Calculated properties

At the r²SCAN molecular dynamics level, the recoil ejection of O from the surface of rearranged form of fluorinated β-Ga2O3(010), with terminal F and bridging F (PKA: O with 3 O–Ga bonds to the surface, depth from topmost atom: 1.75 Å, E_PKA = 9.664 eV, direction: outward normal, cell: 1.37 nm², temperature: 0 K, one trajectory) shows a magnetic moment from the spin density inside the O's atomic spheres at a simulation time of 74.83 fs of 1.55 μ_B and a magnetic moment from the spin density inside the O's atomic spheres at a simulation time of 95.83 fs of 1.57 μ_B.